compound  space group  system  functional  formation enthalpy [eV/atom]  experimental value
KEuCl3  Cmcm  -  r2SCAN+rVV10  -2.58  -
Zr8Au4C3  R-3m  -  r2SCAN  -0.63  -
PdPt2B2  P6_3/mmc  -  r2SCAN  -0.21  -
TiOF  P21/m  -  r2SCAN+rVV10  -3.34  -
FrRaF3  R-3c  -  r2SCAN+rVV10  -3.52  -
V3ReOs2Be2  C2  -  PBE  -0.27  -
nickel tantalate (NiTa2O6)  P4_2/mnm  -  r2SCAN+U  -2.79  -
CdMn3O4  P6_3mc  -  r2SCAN+U  -1.78  -
FePO4  Pna21  -  r2SCAN  -2.08  FePO4 (phase not stated): formation enthalpy -299.6 kcal/mol (298 K)
Cr3F7  P-1  -  r2SCAN+U  -2.78  -
LaNi4Si  Cmmm  -  r2SCAN  -0.50  -
GdCu2O4Cl  P4/mmm  -  r2SCAN  -1.43  -
Hf2Ni3Si8  Amm2  -  r2SCAN  -0.41  -
Na2Ga2Al2O7  P1  nonmagnetic calculation  r2SCAN+U  -2.56  -
mercurous oxide (Hg2O)  C2/c  -  r2SCAN+rVV10  -0.28  -
P4S3Br2  C2  -  r2SCAN+D4  -0.23  -
KLaTe2  R-3m  -  r2SCAN  -1.77  -
NaMnSb  P4/nmm  -  r2SCAN+rVV10  -0.49  -
RbLiMnO2  P-4m2  -  r2SCAN  -1.75  -
fergusonite LuNbO4  C2/c  -  r2SCAN  -3.43  -
Y4O4S3  Amm2  -  r2SCAN  -3.17  -
LuOs3B2  P6/mmm  -  PBE  -0.31  -
LaZnNS  P6_3mc  -  HSE06  -1.32  -
LuPtAl  Pnma  -  PBE  -1.15  -
GdPaPt2  Amm2  -  r2SCAN  -1.15  -
Li5GaSe4  I-42m  -  HSEsol  -1.24  -
MgBeH4  Cmcm  -  r2SCAN  -0.17  -
(AsCl4)(BrCl2)  P-42_1m  -  r2SCAN+D4  -0.51  -
MgCdSi2As4  I-4  -  HSEsol  -0.30  -
MnCrTeI  P-3m1  -  r2SCAN+rVV10  -0.37  -
MgGaAlO4  Imma  -  r2SCAN  -2.82  -
Sc2MnCo4Al  R-3m  -  r2SCAN  -0.30  -